Simulation summary

Q: What does r2SCAN+rVV10 give for triclinic PtWCl6 in P-1 (remark: the magnetic order is undecided)?
A: The net magnetic moment μ is 0.03 μB per atom.

Q: What does r²SCAN give for monoclinic NbGa3B2 in Pm?
A: The net magnetic moment μ is 0.00 μB per atom.

Q: What does r²SCAN give for monoclinic BaGeO2(SO4) in P2_1/c?
A: The net magnetic moment μ is 0.00 μB per atom.

Q: What does r²SCAN give for Mg3Ga2O4 in P21/m?
A: The net magnetic moment μ is 0.00 μB per atom.